DFT results

Rb3CuO2F2 in Cmcm, (130) surface by r2SCAN+rVV10 → surface energy γ 0.40 J m⁻²
Pb2Re2O9(130) slab in I-4, tetragonal by DFT-r2SCAN (remark: perhaps lowered by a distortion) → surface energy γ 0.27 J m⁻²
BaIrSi3(103) slab in I4mm, tetragonal by DFT-r2SCAN → surface energy γ 0.99 J m⁻²
K3Zn7InSn6Sb10(10-10) slab in R3c, rhombohedral by DFT-r2SCAN (remark: perhaps lowered by a distortion) → surface energy γ 0.39 J m⁻²
orthorhombic platinum monogermanide(011) slab by DFT-r2SCAN → surface energy γ 0.96 J m⁻²
defect pyrochlore TlTaO3(111) slab by DFT-r2SCAN (remark: may be polar) → surface energy γ 1.28 J m⁻²
trirutile nickel(II) antimonate(110) slab by r2SCAN+U → surface energy γ 1.39 J m⁻²
Sn8Si4TeSe5S10(021) slab in P1, triclinic by DFT-r2SCAN → surface energy γ 0.14 J m⁻²
CsCl-type CaPd(211) slab in Pm-3m, cubic by DFT-r2SCAN → surface energy γ 0.80 J m⁻²
Os3Al2Ge2Si(110) slab in P-4n2, tetragonal by DFT-r2SCAN (remark: may be polar) → surface energy γ 2.29 J m⁻²
Ca3Sc4O8(312) slab in C2/m, monoclinic by DFT-r2SCAN → surface energy γ 1.00 J m⁻²
Ag2NOF7(20-1) slab in P1, triclinic by r2SCAN+rVV10 → surface energy γ 0.26 J m⁻²
cubic ferric fluoride(110) slab in Pm-3m, cubic by r2SCAN+U (remark: may be polar) → surface energy γ 1.66 J m⁻²
TmAcSc2O6(010) slab in Pmc2_1, orthorhombic by DFT-r2SCAN → surface energy γ 1.16 J m⁻²
CdSnAsP in I212121, (110) surface by r2SCAN+rVV10 → surface energy γ 0.75 J m⁻²
rock-salt lutetium monotelluride(100) slab in Fm-3m, cubic by DFT-r2SCAN → surface energy γ 0.21 J m⁻²
BaSn4 in Cmcm, (010) surface by DFT-r2SCAN → surface energy γ 0.33 J m⁻²
LaRhC(101) slab in P4_2/mmc, tetragonal by DFT-r2SCAN → surface energy γ 1.43 J m⁻²
Sr3Ag8TiNb3O13(111) slab in C2, monoclinic by r2SCAN+rVV10 → surface energy γ 1.24 J m⁻²
Ag2Be9S10 in P-4m2, (101) surface by DFT-r2SCAN → surface energy γ 0.69 J m⁻²
Sr2CdIrO6(101) slab in P2_1/c, monoclinic by DFT-r2SCAN (remark: perhaps lowered by a distortion) → surface energy γ 1.12 J m⁻²
Zn2HfTiN4 in Pc, (201) surface by DFT-r2SCAN → surface energy γ 1.83 J m⁻²
thallous triiodide (TlI3) in P-3c1, trigonal, (11-21) slab by r2SCAN+rVV10 → surface energy γ 0.21 J m⁻²
CsTaS3(11-21) slab in P6_3/mmc, hexagonal by r2SCAN+rVV10 (remark: perhaps lowered by a distortion) → surface energy γ 0.26 J m⁻²
Cu5Al9TiS20 in Cm, (20-3) surface by DFT-r2SCAN → surface energy γ 0.62 J m⁻²
VO2 in Pbcn, (111) surface by DFT-r2SCAN → surface energy γ 0.85 J m⁻²
CaAg4Al8Si(103) slab in P4mm, tetragonal by DFT-r2SCAN → surface energy γ 1.04 J m⁻²
spinel cadmium indium selenide(310) slab by r2SCAN+rVV10 → surface energy γ 0.53 J m⁻²
Mg2InSbTe2(11-26) slab in R3m, rhombohedral by r2SCAN+rVV10 → surface energy γ 0.53 J m⁻²
POBr in P212121, (102) surface by r2SCAN+rVV10 → surface energy γ 0.14 J m⁻²
Na12Sr2Ca(CN2)9(10-11) slab in P-3m1, trigonal by DFT-r2SCAN (remark: may be polar) → surface energy γ 0.81 J m⁻²
Dy12Pb3SnB4(100) slab in Im-3m, cubic by DFT-r2SCAN → surface energy γ 1.14 J m⁻²